Computed values

uncoated rutile-phase GeO₂(110), ordered monolayer of the carboxylic acid C13H26O2 (R-COOH → RCOO* + H*, R = dodecyl, H* on a surface anion), grafting density 3.74 molecules/nm², 2 per simulation cell | rev-vdW-DF2 (remark: not checked against measurements; sensitive to the slab's thickness) | grafting energy per molecule from the vapour onto the ungrafted surface (favourable when negative) -2.87 eV | ΔE_rxn per unit area (vs uncoated surface + gas, negative if exothermic) -10.7 eV/nm²
hydroxylated (11̄02) surface of α-Al₂O₃, with 4.1 terminal and 4.1 bridging OH per square nanometre, ordered monolayer of the silanetriol C8H20O3Si (O-H* + R-Si(OH)3 → O-Si(OH)2R* + H2O, R = octyl), grafting density 4.11 molecules/nm², 1 per simulation cell | rev-vdW-DF2 (remark: not checked against measurements; the silanes aren't cross-linked; protons moved, so the layer isn't quite the equation's product) | grafting energy per molecule from the vapour onto the ungrafted surface (favourable when negative) -2.33 eV | ΔE_rxn per unit area (vs uncoated surface + gas, negative if exothermic) -9.6 eV/nm²